compound	system	method	remark	intrinsic-atomic-orbital (IAO) charge of O (ground state) [e]
Al2O3-on-Al0.25Ga0.75N heterostructure with (0001) substrate orientation	O atom (bonded to 3 Al at 1.82 to 1.85 Å; 1.5 Å from the defect's centre; 3.7 Å into the amorphous Al2O3 from the interface at the Ga face (0001) of Al0.25Ga0.75N) at an O vacancy (charge +2; 2.7 Å into the amorphous Al2O3 from the interface at the Ga face (0001) of Al0.25Ga0.75N) in a stack	HSE06	one small model of the interface; the glass has partly ordered	-0.89
bilayer of a-Al2O3 on top of a-In3GaZn2O8	O atom (bonded to 3 Al at 1.76 to 1.91 Å; 2.7 Å from the defect's centre; 4.2 Å into the amorphous Al2O3 from the interface) at an O vacancy with added F (charge +1; 1.8 Å into the amorphous Al2O3 from the interface) in a stack	HSE06	one small model of the interface; includes a wider rearrangement of the stack	-0.88
bilayer of a-HfO2 on top of a-SiO2	O atom (bonded to 3 Hf at 2.01 to 2.07 Å; 2.1 Å from the defect's centre; 3.0 Å into the amorphous HfO2 from the interface) at interstitial H (charge -1; 2.9 Å into the amorphous HfO2 from the interface) in a stack	HSE06	one small model of the interface; includes a wider rearrangement of the stack	-0.72
HfO2/SiO2 on a (001)-oriented silicon substrate	O atom (bonded to 3 Hf at 2.02 to 2.25 Å; 2.3 Å from the defect's centre; 3.3 Å into the amorphous HfO2 from the SiO2/HfO2 interface nearest the channel's upper face) at an O vacancy (charge +2; 2.7 Å into the amorphous HfO2 from the SiO2/HfO2 interface nearest the channel's upper face) in a stack	HSE06	one small model of the interface	-0.77
bilayer of a-Al2O3 on top of a-InGaZnO4	O atom (bonded to 1 Zn at 1.94 Å, 1 Ga at 1.99 Å and 1 In at 2.10 Å; 2.8 Å from the defect's centre; 6.6 Å into the amorphous InGaZnO4 from the other interface) at an O vacancy with added 2 H (charge +4; 6.3 Å into the amorphous InGaZnO4 from the interface) in a stack	HSE06	one small model of the interface; includes a wider rearrangement of the stack; an unsure alignment; the passivant doesn't stay bonded at the defect	-0.93